DFT results

* bare TiN(100), reaction C5H9O2* → C5H9O* + O* at a full inhibitor layer of pivalic acid (bound by tBuCOOH → C5H9O2* + ½ H2; 3.9 per nm²), 1.78 nm² cell: transition-state theory on rev-vdW-DF2//r2SCAN+rVV10 (remark: r2SCAN+rVV10 missed its lab check on layers' densities and losses; the products may lie far above their lowest places; with estimated vibrations) log10 k_r (reverse reaction, k_r in s⁻¹) at 250 °C 12.1
* Cu (100), bare, reaction [C4H9S]* + MoCl5 → Cl* + [C4H9S]MoCl4 at a full inhibitor layer of butanethiol (bound by BuSH → C4H9S* + ½ H2; 5.9 per nm²), 1.01 nm² cell, gas at 10 Pa: transition-state theory on optB88-vdW//r2SCAN+rVV10 (remark: not checked against measurements; a lower path may exist; an inhibitor lifts off the surface, over an unknown barrier; each molecule is taken to wait as the bound ion; from a constrained structure, not a true saddle; includes a rearrangement of the surface; other bonds change too; the top may be a constrained point on the way into the layer; with estimated vibrations) log10 k_r (reverse reaction, k_r in s⁻¹) at 400 °C 3.1, lg of the reactive collision probability at the surface at 400 °C -11.7
* bare Mo(110), reaction MoF6 → MoF5* + F* at a full inhibitor layer of butanal (bound by butanal → C4H7O* + ½ H2; 5.9 per nm²), 1.54 nm² cell, gas at 10 Pa: transition-state theory on optB88-vdW//r2SCAN+rVV10 (remark: not checked against measurements; each molecule is taken to wait as the bound ion; from a constrained structure, not a true saddle; the inhibitors move aside, over an unknown barrier; the top may be a constrained point on the way into the layer; with estimated vibrations) log10 k_r (reverse reaction, k_r in s⁻¹) at 400 °C 5.3
* wurtzite CoO(0001) with 5.7 bridging OH per nm² (a model of cobalt's native oxide), reaction MoCl5 → MoCl4* + Cl* at a full inhibitor layer of 3-hexyne (bound by hexyne + H* → C6H11*; 2.8 per nm²), 1.40 nm² cell, gas at 10 Pa: transition-state theory on optB88-vdW//r2SCAN+rVV10 (remark: not checked against measurements; from a constrained structure, not a true saddle; its electronic state is in doubt; this method nearly closes the oxide's gap; with estimated vibrations) log10 k_r (reverse reaction, k_r in s⁻¹) at 400 °C 4.7
* unpassivated a-HfO2 slab without adsorbates, reaction Ru(EtCp)2 → Ru(EtCp)* + EtCp* (Ru(EtCp)2 = bis(ethylcyclopentadienyl)ruthenium), 1.19 nm² cell, gas at 10 Pa: transition-state theory on HSE06-D3(BJ)//r2SCAN+rVV10 (remark: r2SCAN+rVV10 missed its lab check on sticking probabilities; a lower path may exist; one patch of a glass that a learned potential made) log10 k_r (reverse reaction, k_r in s⁻¹) at 250 °C -5.0
* W (110), bare, reaction C4H11O3Si* + H2 → Si(nBu)(OH)3 + H* at a full inhibitor layer of butyltrihydroxysilane (bound by Si(nBu)(OH)3 → SiC4H11O3* + ½ H2; 5.4 per nm²), 1.48 nm² cell, gas at 10 Pa: transition-state theory on optB88-vdW//r2SCAN+rVV10 (remark: r2SCAN+rVV10 missed its lab check on layers' densities and losses; a higher saddle may lie on the way; may be too slow, as its settled product isn't used) log10 k_r (reverse reaction, k_r in s⁻¹) at 250 °C 9.3, lg of the reactive collision probability at the surface at 250 °C -18.1
* Ru (0001), bare, reaction C7H18NSi* + H2 → SiMe3(NEt2) + H* at a full inhibitor layer of (diethylamino)trimethylsilane (bound by SiMe3(NEt2) → SiC7H18N* + ½ H2; 1.9 per nm²), 1.57 nm² cell, gas at 10 Pa: transition-state theory on optB88-vdW//r2SCAN+rVV10 (remark: r2SCAN+rVV10 missed its lab check on layers' densities and losses; the saddle covers only part of the step) log10 k_r (reverse reaction, k_r in s⁻¹) at 250 °C 7.6, lg of the reactive collision probability at the surface at 250 °C -3.0
* bare Si-Co-Si-terminated CoSi2(111) surface, reaction MoCl5 → MoCl4* + Cl* at a full inhibitor layer of (dimethylamino)trimethylsilane (bound by SiMe3(NMe2) → SiC5H14N* + H*; 2.7 per nm²), less one molecule per cell,, 1.10 nm² cell, gas at 10 Pa: transition-state theory on optB88-vdW//r2SCAN+rVV10 (remark: not checked against measurements; from a constrained structure, not a true saddle; with estimated vibrations) log10 k_r (reverse reaction, k_r in s⁻¹) at 400 °C 11.1
* a-MoO3 with 4.1 OH/nm² (Mo native oxide model), reaction O-H* + MoCl5 → O-MoCl4* + HCl at a full inhibitor layer of bis(dimethylamino)dimethylsilane (bound by SiMe2(NMe2)2 + H* → SiC4H12N* + C2H7N; 2.0 per nm²), 1.46 nm² cell, gas at 10 Pa: transition-state theory on optB88-vdW//r2SCAN+rVV10 (remark: not checked against measurements; from a constrained structure, not a true saddle; its electronic state is in doubt; one patch of a glass that a learned potential made; with estimated vibrations) log10 k_r (reverse reaction, k_r in s⁻¹) at 400 °C 9.5, lg of the reactive collision probability at the surface at 400 °C -2.3
* a-Al2O3 with a surface OH coverage of 7.2 per nm², reaction O-H* + MoCl5 → O-MoCl4* + HCl at a full inhibitor layer of FC6H4NH2 (bound by FC6H4NH2 + OH* → C6H5NF* + H2O; 3.6 per nm²), less one molecule per cell,, 1.11 nm² cell, gas at 10 Pa: transition-state theory on r2SCAN+rVV10 (remark: not checked against measurements; one patch of a glass that a learned potential made; other bonds change too; the slab has a lower form; with estimated vibrations) log10 k_r (reverse reaction, k_r in s⁻¹) at 400 °C 11.9
* bare Co(0001), reaction Ru(PhEt)(Et-chd) → Ru(PhEt)* + Et-chd* (Ru(PhEt)(Et-chd) = (1-ethyl-1,4-cyclohexadiene)(ethylbenzene)ruthenium), 1.47 nm² cell, gas at 10 Pa: transition-state theory on optB88-vdW//r2SCAN+rVV10 (remark: r2SCAN+rVV10 missed its lab check on sticking probabilities; from a constrained structure, not a true saddle; with estimated vibrations) log10 k_r (reverse reaction, k_r in s⁻¹) at 250 °C -7.8, lg of the reactive collision probability at the surface at 250 °C 0.0
* bare NiSi(010) surface, indexed in Pnma with b as the shortest axis, reaction C5H14NSi* → CH2* + C4H12NSi* at a full inhibitor layer of (dimethylamino)trimethylsilane (bound by SiMe3(NMe2) → SiC5H14N* + ½ H2; 0.9 per nm²), 1.13 nm² cell: transition-state theory on rev-vdW-DF2//r2SCAN+rVV10 (remark: r2SCAN+rVV10 missed its lab check on layers' densities and losses; the products may lie far above their lowest places; the slab has a lower form; with estimated vibrations) log10 k_r (reverse reaction, k_r in s⁻¹) at 250 °C 4.5
* bare C54 TiSi2(001) surface, reaction Hf(NMe2)4 → C8H23HfN4* + H* (by C-H scission; Hf(NMe2)4 = tetrakis(dimethylamido)hafnium) at a full inhibitor layer of butanethiol (bound by BuSH → C4H9S* + H*; 5.1 per nm²), 1.57 nm² cell, gas at 10 Pa: transition-state theory on optB88-vdW//r2SCAN+rVV10 (remark: not checked against measurements; a higher saddle may lie on the way; a product has no bond to the surface, and might desorb; an unconfirmed saddle; the slab has a lower form; with estimated vibrations) log10 k_r (reverse reaction, k_r in s⁻¹) at 250 °C 0.6
* methylated a-SiO2 slab modeling SiOCH, bearing 2.8 Si-CH3 groups and 1.4 OH groups per nm², reaction [C9H17N2]* + Ru(tmm)(CO)3 → [C9H17N2]Ru(tmm)(CO)2* + CO (Ru(tmm)(CO)3 = tricarbonyl(trimethylenemethane)ruthenium) at a full inhibitor layer of 1,3-diisopropylimidazol-2-ylidene (bound by IiPr + H* → C9H17N2*; 0.7 per nm²), 1.45 nm² cell, gas at 10 Pa: transition-state theory on HSE06-D3(BJ)//r2SCAN+rVV10 (remark: not checked against measurements; a higher saddle may lie on the way; a product has no bond to the surface, and might desorb; an upper limit; from a constrained structure, not a true saddle; one patch of a glass that a learned potential made; the slab may have a lower form; with estimated vibrations) log10 k_r (reverse reaction, k_r in s⁻¹) at 250 °C 6.7
* Si(100)-(2×1):NH2,H (one pair per dimer, NH2 confined to one side of the dimer row), reaction Si-H* + Ru(EtCp)2 → Si-Ru(EtCp)* + EtCpH (Ru(EtCp)2 = bis(ethylcyclopentadienyl)ruthenium) at a full inhibitor layer of butanethiol (bound by BuSH + NH2* → C4H9S* + NH3; 3.4 per nm²), less one molecule per cell,, 1.18 nm² cell, gas at 10 Pa: transition-state theory on HSE06-D3(BJ)//r2SCAN+rVV10 (remark: not checked against measurements; a spectator ligand has slipped on or left its metal; an unconfirmed saddle; with estimated vibrations) log10 k_r (reverse reaction, k_r in s⁻¹) at 250 °C 0.9, lg of the reactive collision probability at the surface at 250 °C -21.8
* amorphous Si3N4 with 4.3 NH2 and 4.3 NH per 100 Å² of surface, reaction N-H* + Mn(iPr-amd)2 → N-Mn(iPr-amd)* + HiPr-amd (Mn(iPr-amd)2 = bis(N,N'-diisopropylacetamidinato)manganese), 2.33 nm² cell, gas at 10 Pa: transition-state theory on r2SCAN+rVV10 (remark: this method missed its lab check on sticking probabilities; a higher saddle may lie on the way; its edge-sharing tetrahedra may be unusually reactive; one patch of a glass that a learned potential made; the slab has a lower form) log10 k_r (reverse reaction, k_r in s⁻¹) at 250 °C 11.9, lg of the reactive collision probability at the surface at 250 °C -1.3